Formula; System; Theory; Remark; Result
bare (0001) face of ruthenium; "reaction Ru(tmm)(CO)3 → C7H5O3Ru* + H* (by C-H scission; Ru(tmm)(CO)3 = tricarbonyl(trimethylenemethane)ruthenium) at a full inhibitor layer of 1-hexyne (bound by BuCCH → C6H9* + ½ H2; 6.3 per nm²), less one molecule per cell,, A = 1.57 nm² per cell"; r²SCAN+rVV10; -; "reacting C-H distance at the transition state 1.64 Å; reacting H-Ru distance at the transition state 1.62 Å; reacting C-Ru distance at the transition state 2.44 Å"
bare (110) face of tungsten; "reaction Hf(NMe2)4 → C8H23HfN4* + H* (by C-H scission; Hf(NMe2)4 = tetrakis(dimethylamido)hafnium) at a full inhibitor layer of HCOOH (bound by HCOOH → CHO2* + ½ H2; 7.4 per nm²), less one molecule per cell,, A = 1.48 nm² per cell"; r²SCAN+rVV10; -; "reacting C-H distance at the transition state 1.97 Å; reacting H-W distance at the transition state 1.82 Å; reacting C-W distance at the transition state 3.11 Å"
bare Cu(111); "reaction HfCp(NMe2)3 → C11H22HfN3* + H* (by C-H scission; HfCp(NMe2)3 = (cyclopentadienyl)tris(dimethylamido)hafnium) at a full inhibitor layer of 1,2,4-triazole (bound by triazole → C2H2N3* + ½ H2; 5.4 per nm²), 1.48 nm² cell"; r²SCAN+rVV10; "an unconfirmed saddle; the inhibitors move aside, over an unknown barrier"; "reacting C-H distance at the transition state 1.59 Å; reacting H-Cu distance at the transition state 1.71 Å; reacting C-Cu distance at the transition state 3.26 Å"
bare (110) face of molybdenum; "reaction Mo(PhEt)2 → C16H19Mo* + H* (by C-H scission; Mo(PhEt)2 = bis(ethylbenzene)molybdenum) at a full inhibitor layer of 3-hexyne (bound by hexyne → C6H9* + ½ H2; 3.3 per nm²), less one molecule per cell,, A = 1.54 nm² per cell"; r²SCAN+rVV10; -; "reacting C-H distance at the transition state 1.56 Å; reacting H-Mo distance at the transition state 1.88 Å; reacting C-Mo distance at the transition state 2.44 Å"
bare (0001) face of cobalt; "reaction CoCp2 → C10H9Co* + H* (by C-H scission; CoCp2 = bis(cyclopentadienyl)cobalt) at a full inhibitor layer of acetylacetone (enol) (bound by Hacac → C5H7O2* + ½ H2; 2.7 per nm²), less one molecule per cell,, A = 1.47 nm² per cell"; r²SCAN+rVV10; its electronic state is in doubt; "reacting C-H distance at the transition state 1.59 Å; reacting H-Co distance at the transition state 1.51 Å; reacting C-Co distance at the transition state 1.90 Å"